First-principles data

## amorphous InGaZnO₄, Zn atom (bonded to 6 O; to 5 O without the defect; 3.22 Å from the defect) at an O vacancy holding one H (charge +1; as H on metal; the missing O was bonded to 1 In, 1 Ga and 2 Zn; nearest metals Ga at 1.9 Å, Zn at 2.3 Å, Zn at 2.4 Å, In at 2.5 Å and Zn at 3.2 Å)
HSE06 on r2SCAN geometries results
remark: such values missed their lab check; a learned potential made the glass
⁶⁷Zn quadrupole coupling constant (C_Q): -11.2 MHz